{"compound": "beryllium cadmium oxide (BeCd2O3)", "space_group": "Imm2", "method": "r2SCAN", "volume [Å³ per atom]": 12}